At the r2SCAN+rVV10 level, the reaction Hf(NMe2)4 → C8H23HfN4* + H* (by C-H scission; Hf(NMe2)4 = tetrakis(dimethylamido)hafnium) at a full inhibitor layer of 1,3-dimethylimidazol-2-ylidene (bound by IMe → C5H7N2* + ½ H2; 3.8 per nm²), less one molecule per cell, on clean (0001) facet of Ru (in-plane cell area 1.57 nm²) shows a Bader charge of the reacting Ru atom at the transition state of 0.04 e, a Bader charge of the reacting C atom at the transition state of 0.27 e and a Bader charge of the reacting H atom at the transition state of -0.06 e.